First-principles data

DFT-PBEsol predicts that tetragonal CoAl4 in I4/mmm has a density of states within about 0.4 eV of the Fermi energy of 0.437 states/eV per atom.

HSE12 gives hexagonal TaZn2 in P63/mmc (remark: doubtful: the average over energy may be far from the value at the Fermi level itself, and can even change the other way) a density of states within about 0.4 eV of the Fermi energy of 0.339 states/eV per atom.

vdW-DF-cx gives a neutral Cd vacancy defect in trigonal Pb2CdSe2Te in P-3m1 (24-atom host supercell) a calculated largest gap near E_F of 0.539 eV and a calculated highest occupied to lowest unoccupied eigenvalue gap of 0.000 eV.

DFT (LDA) gives an O dopant on a F site (site 2 of 3) in monoclinic CaCrF5 in C2/c (1/20 substitution) a net magnetic moment of the simulation cell (spin only) of 11 μ_B and a max. atomic spin moment m_s of 2.948 μ_B.

HISS gives the (11-20) surface of PtAu3 in P-6m2 (5.6 Å film) a density of states within about 0.2 eV of the Fermi energy of 0.253 states/eV per atom.

r²SCAN+D3(BJ) gives triclinic Ga8TeSe3S4 in P1 a lattice parameter along the a axis of 3.712 Å, a unit-cell parameter b of 6.410 Å and a lattice constant c of 16.50 Å.

hybrid DFT (HSE06) predicts that the (110) surface of BaRu2O8 in C2/m (9.4 Å film) has an IP of 7.13 eV.

MS-B86bl gives In substituting for Al in Fe4AlSi3 in P4/mmm (1 in 4) a density of states within about 0.4 eV of the Fermi energy of 0.385 states/eV per atom.